Simulation summary

When Li3OCl (P6_3/mmc) is calculated with r2SCAN, the cell volume per atom is 14 Å3/atom.
When FeLa3O6 (Cmc2_1) is calculated with r2SCAN, the cell volume per atom is 16 Å3/atom.